Computed values

## lithium zinc sulfide Li4Zn3S5 (R3m, #160)
DFT (r2SCAN) results
theoretical density: 2.98 g/cm³
decomposition energy (negative if stable): 30 meV per atom
atomization energy per atom: 3.34 eV per atom

## AsFe6Sb3 (P63/m, #176)
DFT (r2SCAN) results
K_0: 69 GPa